Q: What does the RPA on the rivals' mixture (on r2SCAN's orbitals) give for N1 Ni3 [Cmmm]?
A: The E_RPA(compound) − E_RPA(competing phases) is 166 meV atom⁻¹.